Simulation summary

HSE06 on r2SCAN geometries gives an In atom (bonded to 5 O; 2.77 Å from the defect) at interstitial H (charge +1; as a hydroxyl; nearest metals Ga at 2.4 Å, Ga at 2.6 Å, In at 2.7 Å, In at 2.8 Å and In at 2.8 Å) in amorphous InGaZnO4 (remark: such values missed their lab check, which had only other elements; a learned potential made the glass) a quadrupole coupling C_Q of ¹¹⁵In of 146 MHz.

LAK on r2SCAN geometries gives an In atom (bonded to 6 O; to 5 O without the defect; 3.72 Å from the defect) at an O vacancy (charge +2; the missing O was bonded to 1 In, 1 Ga and 1 Zn; nearest metals Ga at 2.1 Å, Zn at 2.1 Å, In at 2.3 Å, In at 3.7 Å and In at 3.8 Å) in amorphous In-Ga-Zn-O (In:Ga:Zn = 2:1:1) (remark: such values missed their lab check, which had only other elements; a learned potential made the glass) a quadrupole coupling C_Q of ¹¹⁵In of -233 MHz.